Simulation summary

crystal; space group; functional; ΔEf [eV/atom]
Au12In5Ga2; C2/m; r²SCAN; -0.16
Sc2IrSi; P21/m; r²SCAN; -0.93